Yb3Ag2Al7 intermetallic in R-3m / r²SCAN / interband ε2 (3 eV): 16 / interband ε2 (5 eV): 5.7
NaEuPd4 in F-43m / r²SCAN / interband ε2 (0.5 eV): 54 / interband ε2 (0.75 eV): 35 / interband ε2 (1 eV): 34 / interband ε2 (1.25 eV): 27 / interband ε2 (1.5 eV): 32 / interband ε2 (2 eV): 19
Sc3ZrNi4 intermetallic in R-3m / r²SCAN / interband ε2 (0.5 eV): 34 / interband ε2 (0.75 eV): 17 / interband ε2 (1 eV): 17 / interband ε2 (1.25 eV): 13 / interband ε2 (1.5 eV): 8.3 / interband ε2 (2 eV): 8.2
Ba2RhSn6 in P-3m1 / r²SCAN / interband ε2 (3 eV): 15 / interband ε2 (5 eV): 7.1
DyAl3 intermetallic in Pm-3m / r²SCAN / interband ε2 (3 eV): 21 / interband ε2 (5 eV): 8.6
Sr3Mg9Ag2 intermetallic in Immm / r²SCAN / interband ε2 (3 eV): 4.5 / interband ε2 (5 eV): 2.1
hafnium zirconium bismuth arsenide (HfZrBiAs) in P-3m1 / r²SCAN / interband ε2 (3 eV): 19 / interband ε2 (5 eV): 9.5
ZrNi4Zn3 intermetallic in Pmma / r²SCAN / interband ε2 (3 eV): 16 / interband ε2 (5 eV): 7.6
Ca2Au2Bi intermetallic in P4/mbm / r²SCAN+rVV10 / interband ε2 (0.5 eV): 20 / interband ε2 (0.75 eV): 11 / interband ε2 (1 eV): 28 / interband ε2 (1.25 eV): 19 / interband ε2 (1.5 eV): 11 / interband ε2 (2 eV): 23
barium gold germanide (BaAu2Ge2) in I4/mmm / r²SCAN / interband ε2 (0.5 eV): 35 / interband ε2 (0.75 eV): 36 / interband ε2 (1 eV): 28 / interband ε2 (1.25 eV): 17 / interband ε2 (1.5 eV): 12 / interband ε2 (2 eV): 8.2
CaYPdPt intermetallic in Amm2 / r²SCAN / interband ε2 (0.5 eV): 25 / interband ε2 (0.75 eV): 28 / interband ε2 (1 eV): 15 / interband ε2 (1.25 eV): 23 / interband ε2 (1.5 eV): 24 / interband ε2 (2 eV): 14
Mg4Pd2Ga3 intermetallic in C2/m / r²SCAN / interband ε2 (3 eV): 12 / interband ε2 (5 eV): 4.8